rhombohedral BiNd3O6 (space group R-3) by r2SCAN => ΔHf -3.02 eV/atom
Ba2MoO4 (space group I4/mmm) by r2SCAN+rVV10 => theoretical density 6.65 g/cc, energy relative to competing phases -9 meV/atom, cohesive energy (E_coh) 5.90 eV/atom, N(EF) 0.19 per eV per atom
La4Mg3In (space group Im-3m) by r2SCAN => net magnetization 0.00 μB/atom
monoclinic CdCu2GeSeS3 (space group Cm), (221) facet by r2SCAN => surface energy 0.51 J/m²
orthorhombic Ga5Pd2Sr (space group Immm) by r2SCAN => net magnetization 0.00 μB/atom
monoclinic HgAu2Pd8 (space group C2/m), (010) facet by r2SCAN => surface energy 1.51 J/m²
alpha-SnS (space group Pnma) by HSE06 => theoretical lowest direct bandgap 1.36 eV, theoretical band gap in the presence of spin-orbit coupling 1.14 eV; vs observed: smallest direct gap = 1.3 eV (orthorhombic, approximate), band gap = 1.1 eV (herzenbergite, indirect)
Ni6ZnGa8 (space group R-3), (12-32) surface, no spin by r2SCAN => surface energy 1.57 J/m²
InAlP2 (space group P-4m2), (112) surface by the study of adsorption in HSE06+D4 (starting from r2SCAN's structures) => energy of adsorption of CO from the D4-corrected HSE06 hybrid functional -0.68 eV
tetragonal ZnNaP (space group P4/nmm) by r2SCAN => K0 49 GPa
orthorhombic Ni3B (trinickel boride) (space group Pnma), (010) facet, no spin by r2SCAN => vacuum work function 4.29 eV
orthorhombic Ni3CuO6 (space group Cmmm), V_O[0], O-rich by r2SCAN => defect formation enthalpy ΔHf 1.59 eV